With scalar-relativistic CCSD(T), we obtain for an isolated pair of neutral Na and Co atoms (lowest electronic state found, head-on collision, by centre-of-mass energy) (remark: not checked against measurements) a distance of closest approach r_0 at E = 1 eV of 1.827 Å, a distance of closest approach r_0 at E = 3 eV of 1.622 Å, a distance of closest approach r_0 at E = 10 eV of 1.349 Å, a distance of closest approach r_0 at E = 30 eV of 1.101 Å, a distance of closest approach r_0 at E = 100 eV of 0.850 Å and a distance of closest approach r_0 at E = 300 eV of 0.618 Å.